Simulation summary

compound, case, functional, remark, result
"4H-SiC(000-1) surface with every top-layer C capped by one H, after 6.1 H per nm² are exchanged for Cl", "reaction H(surface) + 1/2 Cl2(g) → Cl(surface) + 1/2 H2(g), 0.98 nm² cell", HSE06//r2SCAN+rVV10, r2SCAN+rVV10 missed its lab check on metals; on the hexagonally stacked one of this polytype's two terraces, mean differential reaction energy over the range from zero to this coverage 0.23 eV
"GaN(10-10) with one NH2 on each top Ga and one H on each top N, after adsorption of 6.1 HF per nm²", "reaction HF(g) → HF(surface, split or whole), 0.99 nm² cell", HSE06//r2SCAN+rVV10, not checked against measurements, mean differential reaction energy over the range from zero to this coverage -1.19 eV; interval-averaged reaction energy (coverage from 4.1/nm² to the current coverage) -1.26 eV
Cl-capped Ge(111) (Cl:Ge = 1:1 in the top layer) carrying 1.6 adsorbed O per nm², "reaction 1/2 O2(g) → O(surface), 1.25 nm² cell", RPBE//r2SCAN+rVV10, "r2SCAN+rVV10 missed its lab check on metals; a rebuilt layer, which a real surface needn't reach", mean differential reaction energy over the range from zero to this coverage -1.29 eV; interval-averaged reaction energy (coverage from 0.8/nm² to the current coverage) -1.70 eV
"N-covered Rh(111) at a coverage of 16.1 N atoms/nm², starting from the clean surface", "reaction NH3(g) → N(surface) + 3/2 H2(g), 0.75 nm² cell", r2SCAN+rVV10, "this method missed its lab check; a rebuilt layer, which a real surface needn't reach; r2SCAN+rVV10's magnetism here may be an artefact", mean differential reaction energy over the range from zero to this coverage 1.34 eV